First-principles data

At the SCAN level, U2Nb [P6/mmm] shows a calculated band gap of 0.00 eV.